Computed values

monoclinic ScVO$_4$ (P2/c) | r2SCAN | heat of formation: -3.08 eV per atom
tetragonal BaAgSF (P4/nmm) | r2SCAN | total magnetic moment per atom: 0.00 μ_B/atom
orthorhombic WRe$_2$B (Pnma) | r2SCAN | shear modulus μ: 156.1 GPa | modulus of elasticity: 411 GPa
tetragonal Cu$_2$GaTe$_2$I (I$\bar{4}$m2) | r2SCANh | heat of formation: -0.36 eV per atom
triclinic NO$_2$ (P1), non-spin-polarized | r2SCAN+rVV10 | heat of formation: -0.14 eV per atom
orthorhombic perovskite NaTaO$_3$ (Pnma) | PBE | theoretical energy band gap: 2.68 eV [measured: band gap 4.0 eV (perovskite, powder, solid-state synthesis at 850 °C)]
orthorhombic Hg$_2$ZnTe$_2$Cl$_2$ (I2$_1$2$_1$2$_1$) | r2SCAN+rVV10 | total magnetic moment per atom: 0.00 μ_B/atom
RhPd8Pb (Amm2) | PBE | atomic volume: 16.0 A^3/atom
orthorhombic TiFeH$_2$ (Cmmm) | PBE | shear modulus μ: 80 GPa | modulus of elasticity: 207 GPa
orthorhombic MnCo$_4$P (Cmcm) | r2SCAN | density: 7.98 g/cm^3 | E$_{coh}$: 4.46 eV per atom | N(E$_F$): 0.581 per eV per atom
monoclinic CsMn$_3$O$_6$ (Cm) | r2SCAN | density: 4.24 g/cm^3 | energy relative to the most stable decomposition products: -12 meV per atom | E$_{coh}$: 4.82 eV per atom
Cs2AgSb (Cmcm) | r2SCAN+rVV10 | total magnetic moment per atom: 0.00 μ_B/atom
tetragonal Na$_4$SnTe$_4$ (P$\bar{4}$2$_1$c) | PBE | heat of formation: -0.71 eV per atom
Mg7Mn (Im-3m) | r2SCAN | total magnetic moment per atom: 0.48 μ_B/atom
Ag2OsBr6 (R-3) | r2SCAN | total magnetic moment per atom: 0.00 μ_B/atom
CoFeCl6 (R3) | r2SCAN+U | heat of formation: -0.87 eV per atom